Computed values

Compound	Space group	Theory	Remark	Result
Na3SbO4	#13	DFT (r2SCAN)	-	electronic permittivity 3.01; ionic permittivity 7.02; refractive index 1.74; birefringence 0.128; reflectance below the gap 0.072; electronic polarisability 9.29 Å³ per formula unit
GaGeSbSe	P3m1	hybrid DFT (HSE06)	-	electronic permittivity 10.1; refractive index 3.17; birefringence 0.393; reflectance below the gap 0.271; electronic polarisability 19.6 Å³ per formula unit
perovskite CeScO3	-	hybrid DFT (HSE06)	-	electronic permittivity 4.43; refractive index 2.10; birefringence 0.013; reflectance below the gap 0.127; electronic polarisability 8.37 Å³ per formula unit
Mg6CdZnO8	P4/mmm	hybrid DFT (HSE06)	-	electronic permittivity 3.40; refractive index 1.84; birefringence 0.028; reflectance below the gap 0.088; electronic polarisability 16.9 Å³ per formula unit
Y3AlO6	#148	hybrid DFT (HSE06)	-	electronic permittivity 3.51; refractive index 1.87; birefringence 0.016; reflectance below the gap 0.092; electronic polarisability 14.2 Å³ per formula unit
cotunnite-type SrH2	#62	DFT (r2SCAN)	-	electronic permittivity 3.78; ionic permittivity 6.20; refractive index 1.94; birefringence 0.038; reflectance below the gap 0.103; electronic polarisability 5.11 Å³ per formula unit
SrMn3(CO3)4	#155	r2SCAN+U and HSE06	has imaginary modes	electronic permittivity 2.86; refractive index 1.69; birefringence 0.188; reflectance below the gap 0.066; electronic polarisability 20.9 Å³ per formula unit; highest polar longitudinal frequency 1592 cm-1
SrRu2O6	P-31m	PBEsol+U	-	electronic permittivity 8.13; ionic permittivity 10.7; refractive index 2.85; birefringence 1.171; reflectance below the gap 0.231; electronic polarisability 20.6 Å³ per formula unit
pyrochlore Hg2Ni2OF6	-	hybrid DFT (HSE06)	-	electronic permittivity 3.22; refractive index 1.79; birefringence 0.000; reflectance below the gap 0.081; electronic polarisability 14.1 Å³ per formula unit
Ni(VO)2(PO4)2	#14	hybrid DFT (HSE06)	-	electronic permittivity 3.66; refractive index 1.91; birefringence 0.159; reflectance below the gap 0.098; electronic polarisability 18.9 Å³ per formula unit
MgSn2F6	#14	DFT (r2SCAN)	-	electronic permittivity 2.44; ionic permittivity 3.13; refractive index 1.56; birefringence 0.035; reflectance below the gap 0.048; electronic polarisability 12.9 Å³ per formula unit
Sr6YMn(BO3)6	P-1	r2SCAN+U and HSE06	-	electronic permittivity 3.08; ionic permittivity 7.42; refractive index 1.75; birefringence 0.063; reflectance below the gap 0.075; electronic polarisability 38.5 Å³ per formula unit
Sr-åkermanite (Sr2MgSi2O7)	P-421m	hybrid DFT (HSE06)	-	electronic permittivity 2.63; refractive index 1.62; birefringence 0.013; reflectance below the gap 0.056; electronic polarisability 14.0 Å³ per formula unit
HgAsP	#160	hybrid DFT (HSE06)	-	electronic permittivity 13.4; refractive index 3.66; birefringence 0.633; reflectance below the gap 0.326; electronic polarisability 14.2 Å³ per formula unit
CrSiSe3	#148	hybrid DFT (HSE06)	-	electronic permittivity 8.08; refractive index 2.84; birefringence 0.745; reflectance below the gap 0.230; electronic polarisability 18.5 Å³ per formula unit
SrCaNF	R3m	hybrid DFT (HSE06)	-	electronic permittivity 3.93; refractive index 1.98; birefringence 0.233; reflectance below the gap 0.108; electronic polarisability 8.06 Å³ per formula unit
TiNbO4	#12	hybrid DFT (HSE06)	-	electronic permittivity 5.19; refractive index 2.28; birefringence 0.230; reflectance below the gap 0.152; electronic polarisability 11.0 Å³ per formula unit
MnGaAlSe4	#82	hybrid DFT (HSE06)	-	electronic permittivity 5.81; refractive index 2.41; birefringence 0.009; reflectance below the gap 0.171; electronic polarisability 25.4 Å³ per formula unit
Pb15TiO17	#25	r2SCAN and r2SCAN+rVV10	-	electronic permittivity 6.09; ionic permittivity 12.1; refractive index 2.47; birefringence 0.132; reflectance below the gap 0.179; electronic polarisability 92.5 Å³ per formula unit
CdZnTeSe	#160	hybrid DFT (HSE06)	-	electronic permittivity 6.66; refractive index 2.58; birefringence 0.005; reflectance below the gap 0.195; electronic polarisability 17.6 Å³ per formula unit
Ba2AsF7	#15	hybrid DFT (HSE06)	-	electronic permittivity 2.39; refractive index 1.55; birefringence 0.051; reflectance below the gap 0.046; electronic polarisability 12.7 Å³ per formula unit
KNdTe2	#166	hybrid DFT (HSE06)	-	electronic permittivity 5.87; refractive index 2.42; birefringence 0.382; reflectance below the gap 0.173; electronic polarisability 21.8 Å³ per formula unit
Cu2InAlSe3S	#1	DFT (r2SCAN)	-	electronic permittivity 8.07; ionic permittivity 2.49; refractive index 2.84; birefringence 0.048; reflectance below the gap 0.230; electronic polarisability 29.7 Å³ per formula unit
ZrO(SO4)	#62	DFT (r2SCAN)	has imaginary modes	electronic permittivity 2.84; refractive index 1.69; birefringence 0.086; reflectance below the gap 0.065; electronic polarisability 10.3 Å³ per formula unit; highest polar longitudinal frequency 1276 cm-1
SrCu2O3	Cmmm	PBEsol+U	-	electronic permittivity 7.65; ionic permittivity 5.89; refractive index 2.77; birefringence 1.552; reflectance below the gap 0.220; electronic polarisability 12.9 Å³ per formula unit
SrMn(BO3)2	#148	hybrid DFT (HSE06)	-	electronic permittivity 3.92; refractive index 1.98; birefringence 0.311; reflectance below the gap 0.108; electronic polarisability 12.8 Å³ per formula unit
BaYAgSe2S	#63	r2SCAN and r2SCAN+rVV10	-	electronic permittivity 6.42; ionic permittivity 8.30; refractive index 2.53; birefringence 0.121; reflectance below the gap 0.188; electronic polarisability 23.6 Å³ per formula unit
HfSnS3	Pnma	r2SCAN and r2SCAN+rVV10	-	electronic permittivity 7.95; ionic permittivity 12.7; refractive index 2.82; birefringence 0.240; reflectance below the gap 0.227; electronic polarisability 19.7 Å³ per formula unit
Sr3ErRhO6	#167	DFT (r2SCAN)	-	electronic permittivity 4.41; ionic permittivity 8.65; refractive index 2.10; birefringence 0.186; reflectance below the gap 0.126; electronic polarisability 19.7 Å³ per formula unit
Rb2LiVO4	#36	hybrid DFT (HSE06)	-	electronic permittivity 2.70; refractive index 1.64; birefringence 0.026; reflectance below the gap 0.059; electronic polarisability 11.7 Å³ per formula unit
Rb2Pd3S4	#70	hybrid DFT (HSE06)	-	electronic permittivity 5.50; refractive index 2.34; birefringence 0.473; reflectance below the gap 0.162; electronic polarisability 32.2 Å³ per formula unit
TlMgPO4·6H2O	#31	hybrid DFT (HSE06)	-	electronic permittivity 2.49; refractive index 1.58; birefringence 0.008; reflectance below the gap 0.050; electronic polarisability 18.2 Å³ per formula unit